Calculated properties

wurtzite GaN with 16.7% Zn and 16.7% Si on the cation sublattice, zero stress, one Ga32Zn8Si8N48 SQS supercell, coherent switching path through the planar layered-hexagonal structure
functional: r2SCAN+rVV10
remark: this method missed its lab check; real films switch at far lower fields
intrinsic switching field from the maximum slope of the energy path, forward: 44.0 MV/cm
theoretical intrinsic coercivity from the steepest slope of the polarization-reversal path, backward: 45.2 MV/cm

polar orthorhombic (Pca21) Hf0.5Zr0.5O2 with Y on 6.25% of the cation sites and compensating vacancies on 1.56% of the O sites, (111) film at +2% biaxial strain, one quasi-random Hf15Zr15Y2O63 cell, uniform polarization reversal through the tetragonal structure
functional: DFT-PBEsol
remark: the same calculation in r2SCAN+rVV10 missed its lab check; real films switch at far lower fields
intrinsic switching field from the maximum slope of the energy path, forward: 7.0 MV/cm
theoretical intrinsic coercivity from the steepest slope of the polarization-reversal path, backward: 6.6 MV/cm